First-principles data

Within r2SCAN+D4, rhombohedral AlIn4P3Sb2(010) surface in R3m (6.4 Å thick film) is found to have a calculated smallest direct gap of 0.723 eV.
A nanosheet of trigonal VSSe in P3m1 (number of layers: 3) was studied in SCAN, where its WF equals 5.01 eV.
orthorhombic ordered Ga0.5Al0.5As in Pmn2_1 was studied in MACE-MPA-0+D3(BJ) (machine-learned potential), where its volume per atom equals 22.8 Å^3/atom.
Within PBEsol, triclinic Li4SeSO8 in P-1 (remark: doubtful) is found to have a hole effective mass m_h* harmonically averaged over directions of 8.240 m_0.
Br substituting for S (5-fold site) in a sheet of Sb4S3Te3 (1 in 6) was studied in PBE, where its energy of substitution equals -0.07 eV.
Within PBE, an As atom occupying a Si lattice site in tetragonal WGeSi in I4mm (1 out of 9) (remark: doubtful: it includes the strain energy of another functional's geometry) is found to have an energy of substitution of 0.91 eV.
Within PBE, Cu substituting for Ag in AgInTe2 in R3m (1 in 7) is found to have an electronic DOS in a window of about ±0.4 eV centered on the Fermi energy of 0.219 states/eV per atom.
orthorhombic ordered Sn0.25Si0.75 in Cmcm was studied in PW91, where its electronic DOS in a window of about ±0.4 eV centered on the Fermi energy equals 0.174 states/eV per atom.